First-principles data

DFT-PBEsol predicts that Cu(100)-supported Ru2 cluster (lowest form found, unreacted with the surface) (remark: the same calculation in r2SCAN+rVV10 missed its lab check) has a binding energy per atom against isolated adatoms (positive if bound) of 0.81 eV, an energy to detach one atom as an isolated adatom of 1.61 eV, an energy per atom relative to the bulk metal of 2.44 eV and a binding energy per atom against free atoms (positive if bound) of 5.33 eV.
RPBE gives Ru_4 adsorbed on NH-for-N substituted TiN(111) (the next N layer fully replaced by NH) (lowest form found, unreacted with the surface) (remark: the same calculation in r2SCAN+rVV10 missed its lab check; rests on an intact structure that is metastable against reacting with the surface; an idealized termination) a binding energy per atom against isolated adatoms (positive if bound) of 0.67 eV, an energy to detach one atom as an isolated adatom of 1.56 eV, an energy per atom relative to the bulk metal of 2.83 eV, a binding energy per atom against free atoms (positive if bound) of 3.14 eV and an energy to split into adsorbed clusters of 2 and 2 atoms of 2.79 eV.
r2SCAN+rVV10 predicts that a cluster of 2 rhodium atoms on a bare (10-10)-oriented wurtzite ZnO substrate (lowest form found, unreacted with the surface) (remark: this method missed its lab check; rests on an intact structure that is metastable against reacting with the surface) has a binding energy per atom against isolated adatoms (positive if bound) of 0.82 eV, an energy to detach one atom as an isolated adatom of 1.63 eV, an energy per atom relative to the bulk metal of 2.63 eV and a binding energy per atom against free atoms (positive if bound) of 3.16 eV.
r2SCAN+rVV10 predicts that a 4-atom Pt cluster on clean beta-phase Si3N4(0001) (lowest form found, unreacted with the surface) (remark: this method missed its lab check; the surface is metastable, as it has a lower form) has a binding energy per atom against isolated adatoms (positive if bound) of 0.10 eV, an energy to detach one atom as an isolated adatom of -0.45 eV, an energy per atom relative to the bulk metal of 0.42 eV, a binding energy per atom against free atoms (positive if bound) of 5.69 eV and an energy to split into adsorbed clusters of 2 and 2 atoms of -0.48 eV.
HSE06+D3(BJ)//r2SCAN+rVV10 predicts that Ag_6 on monolayer h-BN (lowest form found, unreacted with the surface) (remark: the same calculation in r2SCAN+rVV10 missed its lab check) has a binding energy per atom against isolated adatoms (positive if bound) of 1.35 eV, a binding energy per atom against free atoms (positive if bound) of 1.58 eV and an energy to split into adsorbed clusters of 4 and 2 atoms of 2.12 eV.
r2SCAN+rVV10 gives Bi_5/(2×2)-O/Ru(0001) (θ_O = 0.25 ML, O at hcp sites) (lowest form found, unreacted with the surface) (remark: this method missed its lab check; a larger cell may hold a lower, longer shape; the slab's magnetism may be an artefact) a binding energy per atom against isolated adatoms (positive if bound) of -0.24 eV, an energy to detach one atom as an isolated adatom of -0.44 eV, a binding energy per atom against free atoms (positive if bound) of 3.48 eV and an energy to split into adsorbed clusters of 3 and 2 atoms of -0.87 eV.
r2SCAN+rVV10 gives Mo(110)-supported W6 cluster (lowest form found, unreacted with the surface) (remark: this method missed its lab check) a binding energy per atom against isolated adatoms (positive if bound) of 0.71 eV, an energy to detach one atom as an isolated adatom of 1.36 eV, an energy per atom relative to the bulk metal of 1.14 eV, a binding energy per atom against free atoms (positive if bound) of 7.21 eV, an energy to split into adsorbed clusters of 4 and 2 atoms of 1.42 eV and an energy to split into adsorbed clusters of 3 and 3 atoms of 2.04 eV.
r2SCAN+rVV10 gives the m-HfO2(-111)-supported Fe_6 cluster (bare support) (lowest form found, unreacted with the surface) (remark: this method missed its lab check; rests on an intact structure that is metastable against reacting with the surface) a binding energy per atom against isolated adatoms (positive if bound) of 1.19 eV and an energy to detach one atom as an isolated adatom of 1.56 eV.